When the (110) face of RbCdZrF7 [Cmcm, No. 63] (top layer a half layer of Rb, then F) is calculated with r2SCAN, the position of filled surface states above the valence band edge is 0.66 eV and the directionally averaged tensile surface stress is 0.1 N/m. When the (110) face of half-Heusler TiRhSb (top layer TiRhSb, then TiRhSb) is calculated with r2SCAN, the position of filled surface states above the valence band edge is 0.11 eV, the E_CBM − ESS (lowest unoccupied surface state) is 0.53 eV and the directionally averaged tensile surface stress is 1.8 N/m. We ran r2SCAN on the (110) face of Na4Ga3Ge3O12Br [P-43n, No. 218] (top layer a half layer of Na2O2Br, then GaGe) and found that its position of filled surface states above the valence band edge is 0.72 eV and its directionally averaged tensile surface stress is -0.1 N/m. We ran r²SCAN+rVV10 on the (010) surface of Ba2CaIn2P4 [C2/m] (ending in Ba2CaIn2P4 over Ba2CaIn2P4) and found that its position of filled surface states above the valence band edge is 0.18 eV, its E_CBM − ESS (lowest unoccupied surface state) is 0.40 eV and its directionally averaged tensile surface stress is 0.9 N/m. We ran r2SCAN on the (110) surface of Ag2MgSiS4 [I-4] (ending in half a plane of AgMg over S) and found that its position of filled surface states above the valence band edge is 0.16 eV and its directionally averaged tensile surface stress is 0.4 N/m. When the (11-20) face of hexagonal potassium hexafluorosilicate (top layer 2 F, then K2SiF2) is calculated with r2SCAN, the position of filled surface states above the valence band edge is 0.48 eV, the E_CBM − ESS (lowest unoccupied surface state) is 0.51 eV and the directionally averaged tensile surface stress is 0.0 N/m. We ran r²SCAN+U on the (101) face of NaCrF6 [Pnma, No. 62] (top layer F, then 2 F and Na2Cr) and found that its position of filled surface states above the valence band edge is 0.28 eV and its directionally averaged tensile surface stress is 0.3 N/m. When the (010) surface of Pd(SeO3)2 [P21/c] (ending in O over O, Se, O and Pd) is calculated with r2SCAN, the position of filled surface states above the valence band edge is 0.69 eV, the E_CBM − ESS (lowest unoccupied surface state) is 0.63 eV and the directionally averaged tensile surface stress is 0.1 N/m. When the (111) face of double perovskite Sr2AlSbO6 (top layer a half layer of Al, then SrO3) is calculated with r2SCAN, the position of filled surface states above the valence band edge is 0.43 eV, the E_CBM − ESS (lowest unoccupied surface state) is 0.35 eV and the directionally averaged tensile surface stress is -2.6 N/m. When the (110) face of monoclinic magnesium tungstate (top layer O, then O) is calculated with r2SCAN, the position of filled surface states above the valence band edge is 0.49 eV and the directionally averaged tensile surface stress is 1.8 N/m. We ran r2SCAN on the (10-1) face of BaNdInO4 [P2_1/c, No. 14] (top layer O, then O and BaInO) (remark: 4f levels left out) and found that its position of filled surface states above the valence band edge is 0.19 eV, its E_CBM − ESS (lowest unoccupied surface state) is 0.55 eV and its directionally averaged tensile surface stress is -0.7 N/m. When the (131) face of LiLa4NiO8 [Cmmm, No. 65] (top layer a half layer of O, then 2 La) is calculated with r²SCAN+U, the position of filled surface states above the valence band edge is 0.20 eV, the E_CBM − ESS (lowest unoccupied surface state) is 0.17 eV and the directionally averaged tensile surface stress is 0.3 N/m.